Simulation summary

Task: estimate the rev-vdW-DF2 result for N2H4* → 2 NH2* on Cp-precovered Ir(211) (1.6 Cp/nm²) (surface cell area 1.82 nm²) (remark: this method missed its lab check on clean surfaces' barriers; the clean surface's cell may differ in width).
Answer: transition-state energy relative to that on the clean surface, both referenced to the gas phase 0.45 eV

Q: What does rev-vdW-DF2 give for HCOOH* dissociation into HCO* and OH* on Ru(10-15) with 5.9 preadsorbed C2H5 per nm² (surface cell area 1.35 nm²) (remark: this method missed its lab check on clean surfaces' barriers; the layer has a lower arrangement that the search missed; the barrier may be too high, as the path starts above the reactants' lowest state; the layer rearranges into a higher form than its reference, and a lower one may exist; the search may have missed a lower arrangement of the layer)?
A: The transition-state energy relative to that on the clean surface, both referenced to the gas phase is 1.09 eV.

Q: What does r2SCAN+rVV10//rev-vdW-DF2 give for the reaction H2O2* → OOH* + H* on Mo(110) precovered with 1.7 PhEt per nm² (1.75 nm² cell, PhEt: ethylbenzene) (remark: the same calculation in rev-vdW-DF2 missed its lab check on clean surfaces' barriers; the search may have missed a lower arrangement of the layer; only an estimate, as no saddle converged; a reactant or product has no intact minimum; the clean surface's cell may differ in width; the clean surface's value is doubtful)?
A: The transition-state energy relative to that on the clean surface, both referenced to the gas phase is 0.19 eV.

Task: estimate the RPBE//rev-vdW-DF2 result for H2(ads) → 2 H(ads) on Cp-covered Rh(211) (2.2 Cp nm⁻²) (surface cell area 1.78 nm²) (remark: the layer rearranges into a higher form than its reference, and a lower one may exist; the clean surface's cell may differ in width).
Answer: transition-state energy relative to that on the clean surface, both referenced to the gas phase 1.24 eV